DFT results

* tetragonal Ni4Pt15Cu (space group P4/mmm): r2SCAN 3d-projected electron count per Ni site in the occupied bands 8.7, occupied Ni 3d band center relative to the Fermi level -2.01 eV, 5d-projected electron count per Pt site in the occupied bands 8.9, occupied Pt 5d band center relative to the Fermi level -3.61 eV, 3d-projected electron count per Cu site in the occupied bands 9.7, occupied Cu 3d band center relative to the Fermi level -2.28 eV
* CsCl-type thallium(I) iodide (space group Pm-3m): r2SCAN+rVV10 first-order pressure coefficient of the electronic gap -156 meV/GPa, calculated volume deformation potential of the band gap aV 3.64 eV, calculated direct band gap deformation potential ∂Eg,dir/∂ln V 2.09 eV, bulk modulus under hydrostatic loading 23.3 GPa; vs expt.: TlI (Cmcm): bulk modulus 17.1 GPa
* orthorhombic BaMgSnSb2 (space group Cmc2_1): r2SCAN+rVV10 atomic volume 32.9 A^3/atom
* tetragonal LaFeGe (space group P4/nmm): r2SCAN bulk resistivity times mean free path along the axis where the product is largest 41.4 ×10⁻¹⁶ Ω m²